Calculated properties

Formula & Space group & System & Functional & Electron affinity χ [eV] \\
\hline
Ga3InN2Sb2(010) slab & Cm, no. 8 & film thickness 7.6 Å & DFT-PBEsol & 4.10 \\
CaB2C2(100) slab & I4/mcm, no. 140 & film thickness 8.0 Å & DFT (LDA) & 3.79 \\